Nb2N (P-31m), dissolved La, rich limits set by the pure elements or spontaneous vacancies, ignoring other compounds; r2SCAN meta-GGA (remark: this method missed its lab check); equilibrium activation energy of diffusion by Nb vacancies, from its most stable site (Nb-rich) 5.69 eV; equilibrium activation energy of diffusion by Nb vacancies, from its most stable site (N-rich) 4.11 eV
Nb4N3 (I4/mmm), dissolved Os, Δμ_i ≤ 0 and vacancy E_f ≥ 0 as the only bounds on the rich limits, no limits from other compounds; r2SCAN meta-GGA (remark: this method missed its lab check); equilibrium activation energy of diffusion by Nb vacancies, from its most stable site (Nb-rich) 4.68 eV; equilibrium activation energy of diffusion by Nb vacancies, from its most stable site (N-rich) 3.06 eV
NbN (P-6m2), dissolved Ir, rich limits set by the pure elements or spontaneous vacancies, ignoring other compounds; PBEsol on r2SCAN geometries (remark: the same calculation in r2SCAN missed its lab check); equilibrium activation energy of diffusion by Nb vacancies, from its most stable site (Nb-rich) 5.79 eV; equilibrium activation energy of diffusion by N vacancies, from its most stable site (Nb-rich) 6.55 eV; equilibrium activation energy of diffusion by Nb vacancies, from its most stable site (N-rich) 3.13 eV; equilibrium activation energy of diffusion by N vacancies, from its most stable site (N-rich) 14.54 eV